Computed values

According to ωB97X-D3(BJ), Pt(CH$_3$)$_2$(CO) + N$_2$O → PtO(CH$_3$)$_2$(CO) + N$_2$ (O transfer, gas phase) has an interatomic distance R(Pt-O) of the newly created bond in the first product of 1.76 Å, a Mayer bond order of the new Pt-O bond in the first product of 1.54 and a partial atomic charge (Hirshfeld) on Pt in product 1 of 0.50 e.

At the ωB97X-D3(BJ) level, the gas-phase protolysis Pt(acac)2 + CH3CH(CH3)OH → Pt(CH3CH(CH3)O)(acac) + Hacac (Hacac: acetylacetone (enol), acac: acetylacetonate) shows a r(Pt–O) of the reacting bond in the first reactant of 1.99 Å, a Mayer bond order (MBO) of the reactive Pt–O bond in the first reactant of 1.21, a Pt Hirshfeld charge (first reactant) of 0.34 e, a R_H–O (reacting bond in reactant 2) of 0.96 Å and a MBO of the reacting H–O bond in reactant 2 of 0.98.